According to r2SCAN meta-GGA, the (0001) surface plane of SrNiAl4Si2 (#166) (ISPIN = 1) has a surface energy of 1.12 J/m².